Calculated properties

We ran hybrid DFT (HSE06) on Tl₂PuI₂Br₄ in Immm and found that its theoretical E_g is 1.55 eV.